First-principles data

In/Ag(100), single adatom at a close-packed step; RPBE; step-foot site energy referenced to the terrace -0.189 eV